BiBr$_2$F (Immm, no. 71), $\mathrm{N_{i}}$ defect by the study of a defect in DD-RSH-CAM (with r2SCAN+rVV10's lattice and size correction) -> donor level below the CBM (DD-RSH-CAM) 2.94 eV, defect acceptor ionization energy E$_A$ − E$_V$ from DD-RSH-CAM 2.28 eV, DD-RSH-CAM energy separation between the deepest defect level and the nearer of the VBM and CBM 2.01 eV
HoSeBr (Pmmn), Cl on Se's site by a hydrogen-like model (on r2SCAN+rVV10's band mass) (remark: a hydrogen-like estimate; 4f levels left out) -> donor level below the CBM (DD-RSH-CAM) 0.08 eV, DD-RSH-CAM energy separation between the deepest defect level and the nearer of the VBM and CBM 0.08 eV
Hg2Cd2ZnSe5 (I-4m2), Se on Zn's site by the study of a defect in DD-RSH-CAM (with r2SCAN+rVV10's lattice and size correction) -> donor level below the CBM (DD-RSH-CAM) 0.78 eV, DD-RSH-CAM energy separation between the deepest defect level and the nearer of the VBM and CBM 0.33 eV
ZnAl$_4$S$_7$ (Pmn2$_1$, no. 31), $\mathrm{S_{Al}}$ defect by the study of a defect in DD-RSH-CAM (on r2SCAN+rVV10's structures) -> donor level below the CBM (DD-RSH-CAM) 3.94 eV, defect acceptor ionization energy E$_A$ − E$_V$ from DD-RSH-CAM 1.28 eV, DD-RSH-CAM energy separation between the deepest defect level and the nearer of the VBM and CBM 2.05 eV